Simulation summary

| Compound | Space group | Method | Remark | Result |
|---|---|---|---|---|
| KRbAl₂Se₄ | Pm | r2SCAN | - | direction-averaged hole mass m_h (harmonic mean) 2.067 m0 |
| La₂TaNbO₈ | Cm | PBEsol | doubtful | direction-averaged hole mass m_h (harmonic mean) 2.383 m0 |
| Rb5H4Cl | Immm | r2SCAN | doubtful | direction-averaged hole mass m_h (harmonic mean) 1.721 m0 |
| CdN6 | C2 | HISS+SOC | doubtful | direction-averaged hole mass m_h (harmonic mean) 3.064 m0 |
| InNbF₆ | Fm3̄m | PBEsol | - | direction-averaged hole mass m_h (harmonic mean) 1.016 m0; G_VRH 3.34 GPa; Young's modulus (Voigt–Reuss–Hill average) 9.35 GPa; C11 34.27 GPa; C12 6.59 GPa |
| In₄AlP₄As | Imm2 | PBEsol+D3(BJ) | - | direction-averaged hole mass m_h (harmonic mean) 0.156 m0 |
| Rb₄HClBr₂ | P2/m | HSE06 | doubtful | direction-averaged hole mass m_h (harmonic mean) 4.786 m0 |
| CdY₂SiO₆ | R3̄ | EV93 | doubtful | direction-averaged hole mass m_h (harmonic mean) 2.319 m0 |
| K₂CaH₃F | Immm | PBEsol+D4 | - | direction-averaged hole mass m_h (harmonic mean) 1.541 m0; G_VRH 17.03 GPa; Young's modulus (Voigt–Reuss–Hill average) 41.93 GPa; Poisson's ratio (Voigt–Reuss–Hill average) 0.231; v_L (polycrystal) 5.229 km/s |
| Hf₂ZrNi₄Sb₄ | I4̄2m | r2SCAN | doubtful | direction-averaged hole mass m_h (harmonic mean) 0.591 m0 |
| K₃Ta₂AsO₉ | P3̄m1 | r2SCAN | doubtful | direction-averaged hole mass m_h (harmonic mean) 1.388 m0 |
| Na₂MgI₄ | I4/mmm | BLYP | - | direction-averaged hole mass m_h (harmonic mean) 1.176 m0 |
| CdHg2SnTe4 | I-4 | r2SCAN | - | direction-averaged hole mass m_h (harmonic mean) 0.651 m0 |
| In₂Al₃P₃Sb₂ | R3m | r2SCAN | doubtful: the gap is so narrow that the bands may be inverted | direction-averaged hole mass m_h (harmonic mean) 0.205 m0 |
| NaScCdCl₆ | P3 | r2SCAN | doubtful | direction-averaged hole mass m_h (harmonic mean) 2.110 m0 |
| MgTlSbCl₆ | P312 | PBEsol | - | direction-averaged hole mass m_h (harmonic mean) 1.871 m0; G_VRH 6.51 GPa; Young's modulus (Voigt–Reuss–Hill average) 17.51 GPa; C11 36.19 GPa; C12 22.63 GPa |